{"formula": "Sn₃InAg₁₂", "sg": "P4/mmm, tetragonal", "case": "neutral Sn vacancy (site 1 of 2), 32-atom cell", "xc": "HSE06", "remark": "doubtful", "density of states N(E) averaged over approximately E_F ± 0.4 eV [states/eV per atom]": 0.286}
{"formula": "In₃RhScMg", "sg": "Pmma, orthorhombic", "case": "substitutional Hf on the Sc site, 1 in 4", "xc": "r2SCAN", "density of states N(E) averaged over approximately E_F ± 0.4 eV [states/eV per atom]": 0.310}
{"formula": "NbHf₃N₄", "sg": "R3̄m, rhombohedral", "case": "substitutional Bi on the Nb site, 1 in 4", "xc": "LDA", "density of states N(E) averaged over approximately E_F ± 0.4 eV [states/eV per atom]": 0.330}
{"formula": "AlGa₆Mg", "sg": "P4/mmm, tetragonal", "case": "substitutional Sn on the Ga site (next to 8 Ga and 4 Mg), 4.17% Sn", "xc": "r2SCAN", "density of states N(E) averaged over approximately E_F ± 0.4 eV [states/eV per atom]": 0.343}
{"formula": "TaMoCN", "sg": "P-3m1", "xc": "LDA", "density of states N(E) averaged over approximately E_F ± 0.4 eV [states/eV per atom]": 0.299}
{"formula": "AlPt₃", "sg": "Pm3̄m, cubic", "xc": "LDA", "density of states N(E) averaged over approximately E_F ± 0.4 eV [states/eV per atom]": 0.604}
{"formula": "VBa₃O₅", "sg": "I4/mcm, tetragonal", "case": "substitutional Sr on the Ba site (10-fold site), 1 in 12", "xc": "PBEsol", "density of states N(E) averaged over approximately E_F ± 0.4 eV [states/eV per atom]": 0.319, "electron spin polarization in an energy window around E_F [%]": 79.48, "net spin magnetic moment per cell [Bohr magnetons]": 4, "maximum local spin moment [Bohr magnetons]": 0.724}
{"formula": "CuTi₃", "sg": "P4/mmm, tetragonal", "case": "neutral Ti vacancy (next to 4 Cu and 8 Ti), 32-atom cell", "xc": "BEEF-vdW", "remark": "doubtful: the average over energy may be far from the value at the Fermi level itself, and can even change the other way", "density of states N(E) averaged over approximately E_F ± 0.4 eV [states/eV per atom]": 1.081}
{"formula": "Y5PtSe4", "sg": "Fmmm", "case": "Te substituting for Se (site 1 of 2), 1 in 12", "xc": "BEEF-vdW", "density of states N(E) averaged over approximately E_F ± 0.4 eV [states/eV per atom]": 0.572}
{"formula": "Ni₇PdGe₂Si₆", "sg": "Pm, monoclinic", "case": "neutral Ni vacancy (next to 4 Ni and 6 Si), 32-atom cell", "xc": "vdW-DF2", "density of states N(E) averaged over approximately E_F ± 0.4 eV [states/eV per atom]": 0.319}
{"formula": "ordered TiW₀.₅Mo₀.₅Te₄", "sg": "P6̄m2, hexagonal", "xc": "rVV10", "density of states N(E) averaged over approximately E_F ± 0.4 eV [states/eV per atom]": 0.429}
{"formula": "CuZr₆Sb₂", "sg": "P6̄2m, hexagonal", "case": "substitutional In on the Sb site, 16.7% In", "xc": "r2SCAN", "density of states N(E) averaged over approximately E_F ± 0.4 eV [states/eV per atom]": 0.848}